First-principles data

compound	space group	system	method	density of states within about 0.4 eV of the Fermi energy [states/eV per atom]	spin polarization near the Fermi level [%]	net magnetic moment of the simulation cell (spin only) [Bohr magnetons]	maximum atom-resolved spin moment [Bohr magnetons]
tetragonal GaNiFe2	P4/mmm, #123	Pt substitutional on Ni, 25% Pt substitution	optB88-vdW	0.740	-50.07	19.78	2.364